the O interstitial near the SiO2/4H-SiC(1-100) interface (0.0 Å into the 4H-SiC from interface 2, bonded to 2 Si at charge +1, bonded to 2 Si at charge -2) was studied in r²SCAN (remark: one site in one model; one charge is only metastable; its rebonding leaves an atom further out short of a bond; the defect moves or rebonds away from this site; its depth differs with its charge; the same calculation in HSE06 missed its lab check), where its thermodynamic transition level ε(0/-1) relative to the 4H-SiC valence band maximum equals 2.84 eV.